DFT results

[GGA-PBEsol] Sn4ZnSe5 [I4]: ΔH_f = -0.42 eV atom⁻¹
[r²SCAN] Lu2ScAuO6 [P-1]: ΔH_f = -3.00 eV atom⁻¹
[SevenNet-0 (machine-learned potential)] NaLi2AcBi2 [P-3m1]: ΔH_f = -0.69 eV atom⁻¹
[PET-MAD-S 1.6 (machine-learned potential)] Cu2Te (dicopper telluride) [P2_1/c] (remark: doubtful: it includes the strain energy of another functional's geometry): ΔH_f = 0.02 eV atom⁻¹ [measured: Cu2Te (hexagonal, P6/mmm): formation enthalpy = -41.8 kJ/mol (298 K)]